Al5PAs4 (Cm), lattice fixed to that of Ga5PAs4; r2SCAN+D4; hole eff. mass (directional harmonic avg.) 0.292 mₑ
Sn2Ni3Sb2 (C2/m), sheared by +1.5% between the [010] and [100] axes; AM05; electronic DOS in a window of about ±0.2 eV centered on the Fermi energy 0.433 states/eV per atom